First-principles data

compound	case	theory	remark	E_seg,min (from a substitutional site in bulk Al3Sc, negative if bound) [eV]
Σ5 (210)[001] symmetric tilt CSL boundary in L1₂ Al3Sc with Al substituted by Ru	area per solute atom of 1.12 nm²	RPBE	not checked against measurements	-0.85